Calculations on substitutional Al on the Ta site in Aurivillius-phase strontium bismuth tantalum oxide (Cmc2₁) with HSE06 (remark: this charge state isn't settled) yield a d_min(Al–O), q = +4 of 1.82 Å, an off-center displacement of Al (charge state +4) of 0.35 Å, a d_min(Al–O), q = +2 of 1.79 Å, an off-center displacement of Al (charge state +2) of 0.44 Å, a d_min(Al–O), q = +1 of 1.88 Å and an off-center displacement of Al (charge state +1) of 0.28 Å.